Calculated properties

ordered Ag<sub>3</sub>In<sub>0.2</sub>Ga<sub>0.8</sub> (P4/mmm) was studied in r2SCAN, where its free-carrier plasma frequency equals 7.63 eV, its √⟨v_F²⟩ equals 11.3 ×10⁵ m/s, its ρ<sub>0λ</sub> product equals 9.94 ×10⁻¹⁶ Ω m², its min. plasma freq. equals 7.29 eV, its largest principal plasma frequency equals 7.80 eV and its ρλ along the most favorable axis equals 9.51 ×10⁻¹⁶ Ω m². Gd2Co7-type Ni<sub>7</sub>Y<sub>2</sub> was studied in r2SCAN, where its free-carrier plasma frequency equals 2.85 eV, its √⟨v_F²⟩ equals 2.38 ×10⁵ m/s, its ρ<sub>0λ</sub> product equals 16.1 ×10⁻¹⁶ Ω m², its min. plasma freq. equals 2.31 eV, its largest principal plasma frequency equals 3.09 eV and its ρλ along the most favorable axis equals 14.0 ×10⁻¹⁶ Ω m². Within r2SCAN, Ni<sub>2</sub>ZrY (Amm2) is found to have a free-carrier plasma energy without interband screening of 4.05 eV, a minimum Drude plasma frequency over polarization directions of 3.59 eV, a lowest plasmon frequency of 13.88 eV, a LSPR quality factor −ε′/ε″ (λ = 633 nm) of 0.06, a solar absorptivity of the opaque material of 41 % and a daylight transmittance of a 10 nm film of 22 %. Hf3Cu2Al7 (R-3m) was studied in r2SCAN, where its DOS at the Fermi level (SOC included) equals 0.39 per eV per atom and its cohesive energy E<sub>c</sub> including the spin-orbit interaction equals 4.65 eV per atom.